{"formula": "tetragonal (P42/nmc) phase of ZrO2 doped with Ca on 3.12% of cation sites, with 1.56% of the O sites vacant for charge compensation", "case": "clamped to the polar phase's (001) plane at -3% biaxial strain, in its own lowest orientation, one quasi-random Zr31CaO63 cell", "xc": "r2SCAN+rVV10", "volume per cation site [Å³]": 32.90, "mean in-plane stress (positive if tensile) [GPa]": -8.7}
{"formula": "zinc blende AlN with Er on 25% of the cation sites", "case": "stress-free, one quasi-random Al36Er12N48 cell", "xc": "r2SCAN+rVV10", "volume per cation site [Å³]": 23.83}
{"formula": "polar orthorhombic (Pca21) HfO2 with Sr on 3.12% of the cation sites and compensating vacancies on 1.56% of the O sites", "case": "clamped to the polar phase's (111) plane at -3% biaxial strain, in its own lowest orientation, one quasi-random Hf31SrO63 cell", "xc": "r2SCAN+rVV10", "volume per cation site [Å³]": 32.20, "mean in-plane stress (positive if tensile) [GPa]": -13.3}
{"formula": "wurtzite ZnO with Cd on 25% of the cation sites", "case": "stress-free, one quasi-random Zn36Cd12O48 cell, lowest unconstrained path found for polarization reversal in 48 formula units", "xc": "r2SCAN+rVV10", "volume per cation site (at the transition state) [Å³]": 25.73, "c/a ratio (at the transition state)": 1.575, "calculated band gap (at the transition state) [eV]": 0.79}
{"formula": "polar orthorhombic (Pca21) Hf0.5Zr0.5O2 with Sr on 6.25% of the cation sites and compensating vacancies on 3.12% of the O sites", "case": "(111) film at -2% biaxial strain, one quasi-random Hf15Zr15Sr2O62 cell", "xc": "r2SCAN+rVV10", "volume per cation site [Å³]": 33.41, "mean polar displacement of the anions from their fluorite sites [Å]": 0.269, "mean in-plane stress (positive if tensile) [GPa]": -7.0}
{"formula": "ZB AlN containing 12.5% calcium and 12.5% germanium (cation basis)", "case": "stress-free, one quasi-random Al36Ca6Ge6N48 cell", "xc": "r2SCAN+rVV10", "volume per cation site [Å³]": 22.42}
{"formula": "Mg-doped wurtzite ZnO with Mg on 66.7% of cation sites", "case": "stress-free, one quasi-random Mg32Zn16O48 cell, lowest unconstrained path found for polarization reversal in 48 formula units", "xc": "r2SCAN+rVV10", "volume per cation site (at the transition state) [Å³]": 22.86, "c/a ratio (at the transition state)": 1.398, "calculated band gap (at the transition state) [eV]": 2.95}
{"formula": "calcium- and titanium-codoped wurtzite AlN, with 16.7% and 16.7% of cation sites occupied, respectively", "case": "(0001) film at +3% biaxial strain, one quasi-random Al32Ca8Ti8N48 cell", "xc": "r2SCAN+rVV10", "volume per cation site [Å³]": 23.99, "c/a ratio": 1.477, "mean internal parameter u": 0.4004, "mean in-plane stress (positive if tensile) [GPa]": 8.5}
{"formula": "Pca2₁ HfO2 with 6.25% Si on the cation sites", "case": "(001) film at -2% biaxial strain, one quasi-random Hf30Si2O64 cell, uniform polarization reversal through the tetragonal structure", "xc": "r2SCAN+rVV10", "remark": "the tetragonal structure is distorted", "volume per cation site (at the transition state) [Å³]": 32.16, "calculated band gap (at the transition state) [eV]": 4.82}
{"formula": "polar orthorhombic (Pca21) Hf0.5Zr0.5O2 with Sr on 3.12% of the cation sites and compensating vacancies on 1.56% of the O sites", "case": "stress-free, one quasi-random Zr16Hf15SrO63 cell", "xc": "r2SCAN+rVV10", "volume per cation site [Å³]": 33.77, "mean polar displacement of the anions from their fluorite sites [Å]": 0.281}
{"formula": "polar orthorhombic (Pca21) HfO2 with Al on 12.5% of the cation sites, Ti on 6.25% of the cation sites and compensating vacancies on 3.12% of the O sites", "case": "stress-free, one quasi-random Hf26Al4Ti2O62 cell, uniform polarization reversal with oxygen crossing the cation planes, through Pbcm", "xc": "r2SCAN+rVV10", "remark": "the polar phase is strongly distorted", "volume per cation site (at the transition state) [Å³]": 31.59, "calculated band gap (at the transition state) [eV]": 3.22}
{"formula": "AlN in the NaCl (B1) structure containing 16.7% magnesium and 8.33% vanadium on the metal sites", "case": "stress-free, one quasi-random Al36Mg8V4N48 cell", "xc": "r2SCAN+rVV10", "volume per cation site [Å³]": 17.14}
{"formula": "tetragonal (P42/nmc) phase of HfO2 doped with Mg on 6.25% of cation sites, with 3.12% of the O sites vacant for charge compensation", "case": "clamped to the polar phase's (111) plane at 0% biaxial strain, in its own lowest orientation, one quasi-random Hf30Mg2O62 cell", "xc": "r2SCAN+rVV10", "remark": "the tetragonal cell is distorted, and is tetragonal only on average", "volume per cation site [Å³]": 32.72, "mean in-plane stress (positive if tensile) [GPa]": -0.3}
{"formula": "antipolar orthorhombic (Pbca) ZrO2 doped with 6.25 cat.% Al, charge-compensated by oxygen vacancies on 1.56% of the O sites", "case": "clamped to the polar phase's (001) plane at -3% biaxial strain, in its own lowest orientation, one quasi-random Zr30Al2O63 cell", "xc": "r2SCAN+rVV10", "volume per cation site [Å³]": 32.91, "mean in-plane stress (positive if tensile) [GPa]": -3.5}
{"formula": "Sc-doped wurtzite GaN with Sc on 41.7% of cation sites, confined to alternate (0001) planes", "case": "stress-free, Ga28Sc20N48 cell, uniform polarization reversal through the layered hexagonal structure", "xc": "r2SCAN+rVV10", "volume per cation site (at the transition state) [Å³]": 23.83, "c/a ratio (at the transition state)": 1.278, "calculated band gap (at the transition state) [eV]": 1.06}
{"formula": "O-deficient orthorhombic Pca2_1 HfO2 with uncompensated vacancies on 1.56% of the O sites", "case": "(001) film at -2% biaxial strain, Hf32O63 cell, lowest unconstrained path found for polarization reversal in 32 formula units", "xc": "r2SCAN+rVV10", "volume per cation site (at the transition state) [Å³]": 32.25, "calculated band gap (at the transition state) [eV]": 2.17}
{"formula": "indium and niobium co-doped o-HfO2 (Pbcn), dopant contents 6.25% In and 6.25% Nb of cation sites", "case": "stress-free, one quasi-random Hf28In2Nb2O64 cell", "xc": "r2SCAN+rVV10", "volume per cation site [Å³]": 36.39}
{"formula": "polar orthorhombic ZrO2 (space group Pca2₁)", "case": "(111) film at -2% biaxial strain, uniform polarization reversal through the tetragonal structure", "xc": "r2SCAN+rVV10", "volume per cation site (at the transition state) [Å³]": 33.55, "calculated band gap (at the transition state) [eV]": 4.64}
{"formula": "polar orthorhombic (Pca21) HfO2 with Mg on 3.12% of the cation sites and compensating vacancies on 1.56% of the O sites", "case": "(001) film at 0% biaxial strain, one quasi-random Hf31MgO63 cell", "xc": "r2SCAN+rVV10", "volume per cation site [Å³]": 33.10, "mean polar displacement of the anions from their fluorite sites [Å]": 0.274, "mean in-plane stress (positive if tensile) [GPa]": 0.0}
{"formula": "Pca2₁ HfO2 with 18.8% Ce on the cation sites", "case": "stress-free, one quasi-random Hf26Ce6O64 cell, uniform polarization reversal with oxygen crossing the cation planes, through Pbcm", "xc": "r2SCAN+rVV10", "volume per cation site (at the transition state) [Å³]": 33.91, "calculated band gap (at the transition state) [eV]": 2.06}
{"formula": "hexagonal wurtzite AlN with a cation-site Mg fraction of 4.17% and an anion-site O fraction of 4.17%", "case": "stress-free, one quasi-random Al46Mg2N46O2 cell, lowest unconstrained path found for polarization reversal in 48 formula units", "xc": "r2SCAN+rVV10", "volume per cation site (at the transition state) [Å³]": 21.23, "c/a ratio (at the transition state)": 1.606, "calculated band gap (at the transition state) [eV]": 4.01}
{"formula": "wurtzite GaN with Sc on 8.33% of the cation sites", "case": "(0001) film at +2% biaxial strain, one quasi-random Ga44Sc4N48 cell, uniform polarization reversal through the layered hexagonal structure", "xc": "r2SCAN+rVV10", "volume per cation site (at the transition state) [Å³]": 22.30, "c/a ratio (at the transition state)": 1.474, "calculated band gap (at the transition state) [eV]": 2.15}
{"formula": "polar orthorhombic (Pca21) HfO2 with Be on 9.38% of the cation sites and compensating vacancies on 4.69% of the O sites", "case": "stress-free, one quasi-random Hf29Be3O61 cell, lowest unconstrained path found for polarization reversal in 32 formula units", "xc": "r2SCAN+rVV10", "remark": "the polar phase is strongly distorted; a more distorted form of the stress-free polar phase is lower", "volume per cation site (at the transition state) [Å³]": 32.95, "calculated band gap (at the transition state) [eV]": 4.06}
{"formula": "polar orthorhombic (Pca21) Hf0.5Zr0.5O2 with Sc on 6.25% of the cation sites and compensating vacancies on 1.56% of the O sites", "case": "(111) film at -1% biaxial strain, one quasi-random Hf15Zr15Sc2O63 cell, uniform polarization reversal with the polar and spacer layers swapping roles", "xc": "r2SCAN+rVV10", "volume per cation site (at the transition state) [Å³]": 33.19, "calculated band gap (at the transition state) [eV]": 4.31}
{"formula": "polar orthorhombic (Pca21) HfO2 with Ca on 3.12% of the cation sites and compensating vacancies on 1.56% of the O sites", "case": "(111) film at -1% biaxial strain, one quasi-random Hf31CaO63 cell, uniform polarization reversal with the polar and spacer layers swapping roles", "xc": "r2SCAN+rVV10", "remark": "the band's highest image may be no saddle", "volume per cation site (at the transition state) [Å³]": 33.17, "calculated band gap (at the transition state) [eV]": 4.44}
{"formula": "tetragonal (P42/nmc) phase of ZrO2 doped with Ga on 6.25% of cation sites, with 1.56% of the O sites vacant for charge compensation", "case": "clamped to the polar phase's (111) plane at -1% biaxial strain, in its own lowest orientation, one quasi-random Zr30Ga2O63 cell", "xc": "r2SCAN+rVV10", "volume per cation site [Å³]": 33.36, "mean in-plane stress (positive if tensile) [GPa]": -0.5}
{"formula": "cation–anion codoped Pca2₁ ZrO2 (Y on 12.5% of cation sites, F on 6.25% of anion sites)", "case": "stress-free, one quasi-random Zr28Y4O60F4 cell, uniform polarization reversal with oxygen crossing the cation planes, through Pbcm", "xc": "r2SCAN+rVV10", "volume per cation site (at the transition state) [Å³]": 33.95, "calculated band gap (at the transition state) [eV]": 4.41}
{"formula": "wz-Al0.67Sc0.33N with Ge and compensating vacancies on 12.5% and 4.17% of the cation lattice sites, respectively", "case": "stress-free, one quasi-random Al24Sc16Ge6N48 cell, lowest unconstrained path found for polarization reversal in 48 formula units", "xc": "r2SCAN+rVV10", "volume per cation site (at the transition state) [Å³]": 23.22, "c/a ratio (at the transition state)": 1.473, "calculated band gap (at the transition state) [eV]": 2.71}
{"formula": "polar orthorhombic (Pca21) HfO2 with In on 6.25% of the cation sites and compensating vacancies on 1.56% of the O sites", "case": "stress-free, one quasi-random Hf30In2O63 cell", "xc": "r2SCAN+rVV10", "volume per cation site [Å³]": 33.29, "mean polar displacement of the anions from their fluorite sites [Å]": 0.267}
{"formula": "AlN in the NaCl (B1) structure containing 12.5% boron and 12.5% yttrium on the metal sites", "case": "stress-free, one quasi-random Al36B6Y6N48 cell", "xc": "r2SCAN+rVV10", "volume per cation site [Å³]": 18.76}
{"formula": "w-AlN with 25% Sc on the cation sublattice, ordered as complete columns parallel to c", "case": "stress-free, Al36Sc12N48 cell, uniform polarization reversal through the layered hexagonal structure", "xc": "r2SCAN+rVV10", "volume per cation site (at the transition state) [Å³]": 21.23, "c/a ratio (at the transition state)": 1.266, "calculated band gap (at the transition state) [eV]": 1.81}
{"formula": "AlN in the wurtzite structure with 12.5% Mg and 12.5% Zr cation substitution and with doped and dopant-free cation planes alternating along c", "case": "stress-free, Al36Mg6Zr6N48 cell", "xc": "r2SCAN+rVV10", "volume per cation site [Å³]": 22.44, "c/a ratio": 1.584, "mean internal parameter u": 0.3849}